optB88-vdW gives Ca8Pd3Au3Zn2 (Fmm2) a density of states N(E) averaged over approximately EF ± 0.4 eV of 0.496 states/eV per atom. HSE06 predicts that neutral V_Te (next to 1 Ag and 3 Ga) in AgGaTe2 (R3m) (supercell size: 28 atoms) has a density of states N(E) averaged over approximately EF ± 0.4 eV of 0.371 states/eV per atom. HSE06 gives neutral H_i in HgFeC4N4S4 (I-4) (supercell size: 28 atoms) a density of states N(E) averaged over approximately EF ± 0.4 eV of 0.001 states/eV per atom, a net μ_spin per cell of 9 μB and a maximum atom-resolved spin moment of 3.717 μB. rVV10 predicts that Ta2Se (P4/nmm) has a density of states N(E) averaged over approximately EF ± 0.4 eV of 0.634 states/eV per atom. rev-vdW-DF2 gives W substituting for Bi (site 1 of 2) in InBi4Te7 (P-3m1) (25% W) a density of states N(E) averaged over approximately EF ± 0.4 eV of 0.465 states/eV per atom. optPBE-vdW gives neutral N_i in RhBi4 (C2/m) (supercell size: 30 atoms) a density of states N(E) averaged over approximately EF ± 0.4 eV of 0.519 states/eV per atom. HSE06 gives neutral V_Pt (14-fold site) in Pt3Ni5GeSi3 (Pm) (supercell size: 24 atoms) a density of states N(E) averaged over approximately EF ± 0.4 eV of 0.192 states/eV per atom. PBEsol gives neutral V_Te in YScCTe (P63mc) (supercell size: 32 atoms) a density of states N(E) averaged over approximately EF ± 0.4 eV of 0.384 states/eV per atom.